DFT results

Q: What does GFN1-xTB (tight binding) give for SiGe in P-6m2 (+2.4% shear strain between [0001] and [11-20])?
A: The E_strained − E_unstrained is 1.306 meV atom⁻¹ and the shear stress component is 0.755 GPa.

Q: What does rigid-ion Morse (force field) give for orthorhombic Ti2Mg2SrO7 in No. 44 (ε_[100] = -1%, uniaxial) (remark: doubtful)?
A: The E_strained − E_unstrained is 0.331 meV atom⁻¹ and the uniaxial stress (+ tensile, − compressive) is -0.974 GPa.

Task: estimate the PBEsol result for monoclinic AgCu3Ba2O4 in No. 12 (ε_[010] = +1%, uniaxial).
Answer: E_strained − E_unstrained 0.409 meV atom⁻¹ and uniaxial stress (+ tensile, − compressive) 0.784 GPa

Task: estimate the GFN1-xTB (tight binding) result for orthorhombic ordered In0.25Ga0.75N in No. 38 ((001) plane strained biaxially by -2%).
Answer: E_strained − E_unstrained 4.472 meV atom⁻¹ and mean in-plane stress σ∥ (positive = tensile) -2.648 GPa

Q: What does PBEsol give for CuNbO3 in C2/m (-1% biaxial strain in the (001) plane)?
A: The E_strained − E_unstrained is 0.707 meV atom⁻¹ and the mean in-plane stress σ∥ (positive = tensile) is -0.823 GPa.

Q: What does PBEsol give for MgSiO3 post-perovskite in No. 63 (ε_[010] = +1%, uniaxial)?
A: The E_strained − E_unstrained is 0.964 meV atom⁻¹ and the uniaxial stress (+ tensile, − compressive) is 3.771 GPa.

Task: estimate the MS-PBEl result for tetragonal Si5C3 in No. 121 (ε_[001] = +1.5%, uniaxial).
Answer: E_strained − E_unstrained 2.081 meV atom⁻¹ and uniaxial stress (+ tensile, − compressive) 3.631 GPa

Q: What does r2SCAN give for rhombohedral Cd3Mg2S3Se2 in No. 160 (+3% biaxial strain parallel to (0001), zero out-of-plane strain)?
A: The E_strained − E_unstrained is 17.27 meV atom⁻¹ and the mean in-plane stress σ∥ (positive = tensile) is 3.381 GPa.

Q: What does optPBE-vdW give for ringwoodite (Mg2SiO4) (-3.6% biaxial strain parallel to (001), zero out-of-plane strain)?
A: The E_strained − E_unstrained is 37.81 meV atom⁻¹ and the mean in-plane stress σ∥ (positive = tensile) is -18.57 GPa.

Q: What does PET-MAD-S 1.6 (machine-learned potential) give for stannite SnCdCu2S4 in No. 121 (ε_[100] = +3.6%, uniaxial)?
A: The E_strained − E_unstrained is 2.993 meV atom⁻¹ and the uniaxial stress (+ tensile, − compressive) is 1.323 GPa.

Task: estimate the r2SCAN result for orthorhombic V2O5 in No. 59 (ε_[010] = +1.5%, uniaxial).
Answer: E_strained − E_unstrained 1.030 meV atom⁻¹ and uniaxial stress (+ tensile, − compressive) 1.751 GPa

Task: estimate the r2SCAN result for scheelite-type ScVO4 in I41/a (+1.5% biaxial strain in the (001) plane, other dimensions held).
Answer: E_strained − E_unstrained 6.387 meV atom⁻¹ and mean in-plane stress σ∥ (positive = tensile) 6.285 GPa

Q: What does PET-OMat-S (machine-learned potential) give for rhombohedral TlAsF6 in No. 148 ((11-20) plane strained biaxially by -3%)?
A: The E_strained − E_unstrained is 2.953 meV atom⁻¹ and the mean in-plane stress σ∥ (positive = tensile) is -1.050 GPa.

Q: What does PBEsol give for rhombohedral AuLaO2 in No. 166 ((0001) plane strained biaxially by +1%)?
A: The E_strained − E_unstrained is 1.671 meV atom⁻¹ and the mean in-plane stress σ∥ (positive = tensile) is 1.571 GPa.

Task: estimate the vdW-DF result for monoclinic Ca4Si2Se7S in No. 6 ((100) plane strained biaxially by -0.8%).
Answer: E_strained − E_unstrained 0.640 meV atom⁻¹ and mean in-plane stress σ∥ (positive = tensile) -0.485 GPa

Task: estimate the r2SCAN result for monoclinic Cd2CaCs2S4 in No. 12 (ε_[100] = -1.2%, uniaxial).
Answer: E_strained − E_unstrained 0.555 meV atom⁻¹ and uniaxial stress (+ tensile, − compressive) -0.510 GPa